Simulation summary

A neutral Sb vacancy (V_Sb) in La5Sb3 in P6_3/mcm, no. 193 (32-atom supercell, Sb-rich conditions) was studied in PET-OMAD-S (machine-learned potential), where its formation energy equals 2.96 eV.

A neutral Ni-on-Co antisite in Fe2CoNi in P4/mmm (32-atom cell, from the pure elements) was studied in PET-OMat-S (machine-learned potential), where its formation energy equals 0.21 eV.

Within PET-OMAD-S (machine-learned potential), a neutral Cu vacancy (V_Cu) in Cu2Al3 in Immm, no. 71 (35-atom supercell, Al-rich conditions) is found to have a formation energy of 0.52 eV.

A neutral Ti vacancy (V_Ti) in tetragonal BaTiO3 in P4mm, no. 99 (30-atom supercell, referenced to the pure elements) was studied in DFT (PBEsol), where its formation energy equals 14.76 eV.

Within r2SCAN meta-GGA, a neutral Mg vacancy (V_Mg) (next to 10 Mg and 2 Sb) in Mg14AgSb in P-6m2, no. 187 (32-atom supercell, referenced to the pure elements) is found to have a formation energy of 0.61 eV.

Within r2SCAN meta-GGA, a neutral In vacancy (site 1 of 2) in InGaAs2 in P-4m2 (24-atom cell, from the pure elements) (remark: doubtful: it includes the strain energy of another functional's geometry) is found to have a formation energy of 3.74 eV.

A neutral Ni-on-Si antisite in ScNi2Si2 in I4/mmm (25-atom cell, from the pure elements) was studied in DFT (PBE), where its formation energy equals 1.46 eV.

Within MACE-MPA-0 (machine-learned potential), neutral antisite Mg on the Zn sublattice (Mg_Zn) (site 2 of 2) in ordered Mg0.25Cd0.25Zn0.5O in P3m1, no. 156 (32-atom supercell, referenced to the pure elements) is found to have a formation energy of -2.44 eV.